La4As3Te in R-3m / r2SCAN / volume: 30.9 Å³/atom
SrZnSn2O6 in P-31m / HSE06 / energy of formation: -1.90 eV/atom
NaBO2 in R-3c / HSE06, on the structure from r2SCAN, of the electrons alone, at long wavelengths / birefringence in HSE06: 0.110 / refractive index in HSE06: 1.526; vs measured: refractive index = 1.461 (at 589 nm, least principal value)
PbLiP in P6_3mc / r2SCAN / density: 5.81 g/cm³ / energy above competing phases: 82 meV/atom / cohesive energy: 2.94 eV/atom